| Crystal | Symmetry | Functional | Density [g/cm³] | Energy above the convex hull of competing phases [meV atom⁻¹] | Cohesive energy [eV atom⁻¹] | measured |
|---|---|---|---|---|---|---|
| orthorhombic MoBi₂O₆ | Aea2 | r²SCAN | 7.99 | -22 | 4.77 | MoBi2O6 (koechlinite, Pca21): density 8.29 g/cm³ (calculated from X-ray cell) |